At the GGA-PBE level, zinc-blende indium phosphide (space group F-43m, #216) (-0.5% strain applied along the [110] axis) shows a lowest zone-center optical phonon frequency (negative if imaginary) of 290.5 1/cm. According to GGA-PBEsol, fluorite-type cobalt disilicide (space group Fm-3m, #225) (-2% biaxial strain parallel to (001)) (remark: without LO-TO splitting) has a highest Γ-point phonon frequency of 367 1/cm. According to PBE+D3(BJ), BiSbSTe2 (space group R3m) has a ρ of 6.971 g/cm3, an average nearest-neighbour interatomic distance of 2.927 Å, a lattice parameter a of 4.197 Å, a c of 28.95 Å and an average Bi-site bond length (6 nearest neighbors) of 3.151 Å. At the r²SCAN level, PtCu3 (space group P4/mmm, #123) shows a DOS near EF (about ±0.2 eV) of 0.313 states/eV per atom and a ⟨vF⟩ of 8.594 10⁵ m/s. According to GGA-PBEsol, HfZr4O10 (space group R-3m, #166) (remark: doubtful: it includes the strain energy of another functional's geometry) has a ΔEf of -3.53 eV per atom. According to PBE+U, MgZn5Se3Te3 (space group P3m1) (+3.38% shear strain between [11-20] and [0001]) (remark: doubtful: the differences between the cells may be largely numerical noise or rounding) has an electron band mass of 0.13 m0. At the GGA-PBE level, Ta3WC2N2 (space group Cm) (-2.4% biaxial strain in the (100) plane) shows a mean atomic volume of 10.6 Å³/atom. According to GFN1-xTB (tight binding), Al4As3Sb (space group Pmm2) (-0.8% biaxial strain in the (100) plane) has a total energy per atom referenced to zero strain of 1.040 meV per atom and a ⟨σ∥⟩ (tension positive) of -0.930 GPa. At the GGA-PBEsol level, Co2OTe (space group P3m1) shows a mean atomic volume of 14.7 Å³/atom. According to GW (G₀W₀@LDA), rock-salt magnesium oxide (+1% strain applied along the [111] axis) has a calculated direct gap Eg,dir of 7.390 eV. As measured, unstrained MgO (Fm-3m) has a band gap of 7.6 eV. According to GGA-PBEsol, MgSnO3 (space group R32) (-2.4% uniaxial strain along [11-20]) has a mean atomic volume of 11.2 Å³/atom. At the SevenNet-l3i5 (machine-learned potential) level, TeGeO4 (space group Cmmm, #65) (remark: without LO-TO splitting) shows a highest Γ-point phonon frequency of 622 1/cm.